Calculated properties

With DD-PBE0+SOC, we obtain for cubic IrBiS in P213 a theoretical band gap of 0.8 eV. With r2SCAN meta-GGA, we obtain for rhombohedral ordered In0.625Al0.375P in R3m (remark: without LO-TO splitting) a top zone-centre optical mode of 463 cm-1. With HSE12s, we obtain for orthorhombic Ca2ZnAl in Cmcm a theoretical band gap of 0.0 eV. With mBEEF, we obtain for orthorhombic CdHg2Zn2Se5 in Imm2 (remark: doubtful: it includes the strain energy of another functional's geometry) an E_form of -0.5 eV atom⁻¹.